DFT results

Formula  Symmetry  Functional  Remark  Result  experimental value
rhombohedral Bi2NiAlO6  R3, rhombohedral  r2SCAN+U  may be too low, without LO-TO splitting  frequency of the highest phonon mode 645 cm-1  -
triclinic MgMnB2O5  P-1, triclinic  r2SCAN+U  -  frequency of the highest phonon mode 1559 cm-1; highest Γ-point LO phonon wavenumber 1534 cm-1; average phonon wavenumber 542 cm-1; ΘD from the first moment of the phonon DOS 1040 K; width of the largest phonon bandgap 178 cm-1; energy of zero-point lattice vibrations 100.8 meV per atom  -
tetragonal tantalum tetratelluride  P4/ncc, tetragonal  r2SCAN+rVV10  -  frequency of the highest phonon mode 187 cm-1; average phonon wavenumber 116 cm-1; ΘD from the first moment of the phonon DOS 222 K; width of the largest phonon bandgap 0 cm-1; energy of zero-point lattice vibrations 21.5 meV per atom; cv at 298 K 0.175 kJ/(kg K)  -
SnMoO2  P2/c  r2SCAN+U+rVV10  may be too low, without LO-TO splitting  frequency of the highest phonon mode 559 cm-1  -
SrCu2O2  I41/amd  r²SCAN  -  frequency of the highest phonon mode 653 cm-1; highest Γ-point LO phonon wavenumber 653 cm-1; average phonon wavenumber 250 cm-1; ΘD from the first moment of the phonon DOS 479 K; width of the largest phonon bandgap 223 cm-1; energy of zero-point lattice vibrations 46.4 meV per atom  -
tau-boride Co20Al3B6  -  r²SCAN  -  frequency of the highest phonon mode 586 cm-1; average phonon wavenumber 289 cm-1; ΘD from the first moment of the phonon DOS 554 K; width of the largest phonon bandgap 95 cm-1; energy of zero-point lattice vibrations 53.7 meV per atom; cv at 298 K 0.457 kJ/(kg K)  -
eta-carbide-type Ti4Cu2O  -  r²SCAN  -  frequency of the highest phonon mode 460 cm-1; average phonon wavenumber 245 cm-1; ΘD from the first moment of the phonon DOS 471 K; width of the largest phonon bandgap 95 cm-1; energy of zero-point lattice vibrations 45.6 meV per atom; cv at 298 K 0.459 kJ/(kg K)  -
cubic SrF2  Fm-3m  r²SCAN  -  frequency of the highest phonon mode 388 cm-1; highest Γ-point LO phonon wavenumber 388 cm-1; average phonon wavenumber 217 cm-1; ΘD from the first moment of the phonon DOS 416 K; width of the largest phonon bandgap 9 cm-1; energy of zero-point lattice vibrations 40.3 meV per atom  zone-centre LO phonon 366 cm⁻¹ (fluorite), Debye temperature 378 K (cubic, single crystal)